- Ni₉PtFe₂ (space group P4/mmm): DFT-PBE mean atomic volume 12 Å^3/atom
- HfSi3O8 (space group Fmm2): DFT-PBE (remark: doubtful: it includes the strain energy of another functional's geometry) E_f -3.0 eV per atom
- SnTiSi₂O₈ (space group Immm): DFT-PBEsol hole eff. mass (directional harmonic avg.) 1.603 m_e, Voigt–Reuss–Hill shear modulus 136.9 GPa, polycrystalline Young's modulus (Hill) 346.9 GPa, isotropic Poisson ratio (VRH) 0.267, longitudinal wave velocity of the polycrystalline aggregate 9.198 km/s
- L12 Pt3Sn (space group Pm-3m), -2.25% biaxial strain in the (110) plane, other dimensions held: DFT-PBEsol density of states N(E) averaged over approximately EF ± 0.2 eV 0.289 states/eV per atom, Fermi velocity averaged over the Fermi surface 3.247 10⁵ m/s, strain energy Es 27.83 meV atom⁻¹, half-trace of the in-plane stress tensor (compression negative) -13.14 GPa